* LiPdSi (Cmcm): PBE ΔEf -0.6 eV/atom
* TlZrTe3 (Pmmn): r2SCAN+rVV10 ΔEf -0.7 eV/atom
* TlHgF (P4mm, tetragonal): optB86b-vdW ΔEf -1.1 eV/atom
* TlBiSe2 (P3m1, trigonal): r2SCAN+rVV10 ΔEf -0.5 eV/atom